{"formula": "monoclinic Ba2Ir3O10", "sg": "C2/m, no. 12", "xc": "DFT-r2SCAN", "remark": "has imaginary modes; may be too low, without LO-TO splitting", "phonon cut-off frequency ν_max [cm⁻¹]": 786}
{"formula": "orthorhombic BaO2Pd", "sg": "Cmcm, no. 63", "xc": "DFT-r2SCAN", "phonon cut-off frequency ν_max [cm⁻¹]": 638, "zone-center wavenumber ν_LO of the highest longitudinal mode [cm⁻¹]": 638, "mean phonon frequency [cm⁻¹]": 269, "Debye temperature θ_D from the average phonon frequency [K]": 516, "largest frequency gap in the phonon band structure [cm⁻¹]": 90, "phonon zero-point energy E_ZP [meV per atom]": 50.1}